DFT results

According to DSH, TlPbTeI in R3m has a calculated smallest direct gap of 1.634 eV.
At the HSE level, AlSbO4 in P2_1/c shows a calculated smallest direct gap of 3.807 eV.
According to r²SCAN, ordered Rb0.5Na0.5ZnAs in P-3m1 (fixed RbNaZn2P2 cell) has a calculated smallest direct gap of 1.024 eV.
At the HSE level, YSc3O6 in R-3 shows a calculated smallest direct gap of 5.955 eV.
According to MS-B86bl, ordered Sc0.4Al0.6N in Imm2 has a calculated smallest direct gap of 2.993 eV.
At the r²SCANh level, ordered In0.25Ga0.5Al0.25As in Pmm2 (-1.6% equibiaxial strain in (001)) shows a calculated smallest direct gap of 1.434 eV.
According to r²SCAN, ordered Ge0.5Sn0.5O2 in Cc has a calculated smallest direct gap of 3.334 eV.
According to DD-PBE0, AuAgCl6 in R-3 (-1% biaxial strain in the (0001) plane) (remark: doubtful: the step to a band edge, which was taken from another method's bands, may not hold here) has a calculated smallest direct gap of 1.339 eV.
At the vdW-DF3-opt2 level, BaCu2SiSe2Te2 in C2 shows a calculated smallest direct gap of 0.935 eV.
At the HISS level, ordered GeZr0.5Ti0.5O4 in Imm2 (fixed Hf2ZrTiO8 cell) shows a calculated smallest direct gap of 3.545 eV.
According to HISS, Tl2SCl6 in Immm has a calculated smallest direct gap of 3.449 eV, a shear modulus (Hill average) of 7.80 GPa, a Young's modulus (Hill average) of 20.05 GPa, a Poisson's ratio (Hill average) of 0.286, a longitudinal speed of sound in a polycrystal of 2.388 km/s and a transverse speed of sound in a polycrystal of 1.308 km/s.
According to HSE, ordered Na0.5Li0.5InTe2 in I-4 (sheared by +1.5% between the [001] and [100] axes) has a calculated smallest direct gap of 2.159 eV.
At the evGW0@PBEsol level, ordered Mg0.25Zn0.25Cd0.5Te in Cm (-1.5% equibiaxial strain in (010)) shows a calculated smallest direct gap of 1.889 eV.
According to HSE, TlNO3 in R3m (fixed KNO3 cell) has a calculated smallest direct gap of 4.673 eV.
At the r²SCAN level, Ti3GeO8 in C2/m shows a calculated smallest direct gap of 1.854 eV.
At the LMBJ level, IrSF in P3m1 shows a calculated smallest direct gap of 2.799 eV.